Simulation summary

Compound & Method & Energy change from the start [eV] \\
\hline
Si: silicon with 1 C, 2 O and 2 H added, structure fb5de0 & PBEsol & -6.72 \\